[HSE] ordered InAl0.5Ga0.5BN3 [P1, No. 1]: calculated smallest direct gap = 3.148 eV
[GGA-PBEsol] ordered Sc0.25Al0.75N [R3m, No. 160], (0001) in-plane biaxial strain of +0.75% (remark: without LO-TO splitting): highest zone-center phonon frequency = 798 cm⁻¹